Compound  Case  Method  Remark  Adsorbate-induced shift in the spin moment of the FM slab [μB per molecule]
bare Ni(111)  ordered monolayer of the alcohol C10H5F17O (R-OH → RO* + ½ H2, R = 1H,1H,2H,2H-perfluorodecyl), 2.75 molecules per nm², 1 per cell  r2SCAN+rVV10 on rev-vdW-DF2 geometries  not checked against measurements; uncertain by about 0.2 μB  -0.4
bare Co(0001)  ordered monolayer of the alcohol C18H38O (R-OH → RO* + ½ H2, R = octadecyl), 5.44 molecules per nm², 2 per cell  r2SCAN+rVV10 on rev-vdW-DF2 geometries  not checked against measurements; uncertain by about 0.2 μB  0.3